KNaSeO4 (I-4) by HSE06 hybrid DFT => formation energy from the elements -1.42 eV per atom